{"compound": "rutile titanium dioxide", "system": "Ni replacing Ti, charge -1, spin 1/2, about C2h symmetry, nucleus: Ni with 6 O at 1.91 to 2.05 Å, part of the defect and with the most spin", "method": "PBEsol on HSE06 geometries", "remark": "not checked against measurements", "nuclear quadrupole coupling constant e²qQ/h of ⁶¹Ni [MHz]": -28.6}
{"compound": "wurtzite AlN", "space_group": "P63mc", "system": "Ni on Al's site, charge +1, spin 1, about C3v symmetry, nucleus: Ni with 4 N at 1.89 to 1.93 Å, part of the defect and with the most spin", "method": "PBEsol on HSE06 geometries", "remark": "not checked against measurements; may be spin-contaminated", "nuclear quadrupole coupling constant e²qQ/h of ⁶¹Ni [MHz]": 34.6}